Simulation summary

Within r2SCAN+rVV10, the reaction [C4H7O2]* + Ru(tmm)(CO)3 → [C4H7O2]Ru(tmm)(CO)2* + CO (Ru(tmm)(CO)3 = tricarbonyl(trimethylenemethane)ruthenium) at a full inhibitor layer of butanoic acid (bound by nPrCOOH + OH* → C4H7O2* + H2O; 3.4 per nm²), less one molecule per cell, on amorphous SiO2 with 4.1 OH per nm² (1.45 nm² cell) (remark: not checked against measurements; an unconfirmed saddle; one patch of a glass that a learned potential made; the slab has a lower form) is found to have a transition-state energy relative to the separated reactants of 1.11 eV and a ΔE‡ (from the adsorbed state) of 1.73 eV.

Within optB88-vdW//r2SCAN+rVV10, the reaction N-H* + Hf(NO3)4 → N-Hf(NO3)3* + HNO3 at a full inhibitor layer of acetic acid (bound by AcOH + NH2* → C2H3O2* + NH3; 4.3 per nm²), less one molecule per cell, on a-Si3N4 surface bearing 4.3 NH2 groups and 4.3 NH groups per nm² (in-plane cell area 1.16 nm²) (remark: not checked against measurements; its edge-sharing tetrahedra may be unusually reactive; one patch of a glass that a learned potential made; the slab has a lower form) is found to have a transition-state energy relative to the separated reactants of -0.20 eV, a ΔE‡ (from the adsorbed state) of 1.31 eV, an E_TS(inhibited) − E_TS(uninhibited), each at its best site of 0.62 eV, a reaction energy from the separated reactants to the adsorbed products of -1.04 eV and an overall reaction energy, separated reactants to separated products of -0.40 eV.

The reaction [C11H19O2]* + HfCl4 → Cl* + [C11H19O2]HfCl3* at a full inhibitor layer of 2,2,6,6-tetramethyl-3,5-heptanedione (enol) (bound by Hthd → C11H19O2* + ½ H2; 1.3 per nm²) on pristine W(110) (in-plane cell area 1.48 nm²) was studied in optB88-vdW//r2SCAN+rVV10 (remark: not checked against measurements; from a constrained structure, not a true saddle; the top may be a constrained point on the way into the layer), where its transition-state energy relative to the separated reactants equals 0.19 eV.

Within ωB97M-V//r2SCAN+rVV10, the reaction AlMe3 → AlMe2* + Me* (AlMe3 = trimethylaluminium) on a-Al2O3 with a surface OH coverage of 7.2 per nm² (in-plane cell area 1.11 nm²) (remark: r2SCAN+rVV10 missed its lab check on barriers; one patch of a glass that a learned potential made; other bonds change too; the slab has a lower form) is found to have a transition-state energy relative to the separated reactants of -1.28 eV.

Within rev-vdW-DF2//r2SCAN+rVV10, the reaction Ru(tmm)(CO)3 → Ru(tmm)(CO)2* + CO* (Ru(tmm)(CO)3 = tricarbonyl(trimethylenemethane)ruthenium) at a full inhibitor layer of benzotriazole (bound by benzotriazole → C6H5N3*; 1.9 per nm²) on pristine Ru(0001) (in-plane cell area 1.57 nm²) (remark: not checked against measurements; from a constrained structure, not a true saddle; the inhibitors move aside, over an unknown barrier) is found to have a transition-state energy relative to the separated reactants of -1.69 eV and an E_TS(inhibited) − E_TS(uninhibited), each at its best site of 1.65 eV.